| Formula | Theory | Remark | Through-plane migration barrier across the sheet from the landing site [eV] |
|---|---|---|---|
| one Cr atom on free-standing graphene with a six-atom hole (one ring) whose 6 rim atoms are replaced by O | r²SCAN+rVV10 | not checked against measurements; the atom falls into the opening, which then holds it; leaving the opening costs more | 0.00 |
| single-atom Hf on a suspended graphene sheet with a 4N-substituted divacancy rim | rev-vdW-DF2 on r²SCAN+rVV10 geometries | not checked against measurements; leaving the opening costs more | 1.37 |